When Cs2SnPbCl6 in P4/mmm (at 8 GPa) is calculated with GGA-PBEsol, the volume is 28.2 Å³ per atom.

When WMoCo6 in P-6m2 is calculated with EAM (force field) (remark: without LO-TO splitting), the highest zone-center phonon frequency is 294 cm⁻¹.